Q: What does rev-vdW-DF2 give for Sb_In in free-standing monolayer InSe?
A: The most stable charge with Fermi level in mid gap is 0.00 e.

Task: estimate the dielectric-dependent range-separated hybrid r2SCAN result for an adatom of Ag on free-standing monolayer 2H-MoS2.
Answer: most stable charge with Fermi level in mid gap 1 e, highest stable charge 1 e and lowest stable charge 0.00 e

Task: estimate the rev-vdW-DF2 result for interstitial Ni inside the layer in free-standing monolayer 2H-WSe2.
Answer: most stable charge with Fermi level in mid gap 0.00 e

Q: What does dielectric-dependent range-separated hybrid r2SCAN give for substitutional As on the Sn site in freestanding 1T-SnS$_{2}$ monolayer?
A: The most stable charge with Fermi level in mid gap is 0.00 e, the highest stable charge is 1 e and the lowest stable charge is -1 e.

Q: What does HSE06 give for substitutional N on the S site in freestanding 1T-HfS$_{2}$ monolayer?
A: The most stable charge with Fermi level in mid gap is -1 e, the highest stable charge is 1 e and the lowest stable charge is -1 e.

Q: What does rev-vdW-DF2 give for Mo on Te's site in free-standing monolayer 2H-MoTe2?
A: The most stable charge with Fermi level in mid gap is 0.00 e.

Q: What does dielectric-dependent range-separated hybrid r2SCAN give for silicon occupying an interior nitrogen site in suspended monolayer MoSi$_{2}$N$_{4}$?
A: The most stable charge with Fermi level in mid gap is -1 e, the highest stable charge is 0.00 e and the lowest stable charge is -1 e.

Q: What does r2SCAN+rVV10 give for substitutional Ag on the B site (Ag_B) in freestanding monolayer h-BN?
A: The most stable charge with Fermi level in mid gap is 0.00 e.

Q: What does r2SCAN+rVV10 give for an adatom of O on free-standing monolayer WS2 (2H) under 2% biaxial compression?
A: The most stable charge with Fermi level in mid gap is 0.00 e.

Task: estimate the rev-vdW-DF2 result for Zn at the Ge site of monolayer GeS in its puckered, phosphorene-type phase (free-standing).
Answer: most stable charge with Fermi level in mid gap 0.00 e

Q: What does HSE06 give for W on Se's site in free-standing monolayer WSSe (Janus 2H)?
A: The most stable charge with Fermi level in mid gap is 0.00 e, the highest stable charge is 1 e and the lowest stable charge is -1 e.

Task: estimate the rev-vdW-DF2 result for N adatom, S side, on free-standing monolayer Janus 2H-MoSSe.
Answer: most stable charge with Fermi level in mid gap 0.00 e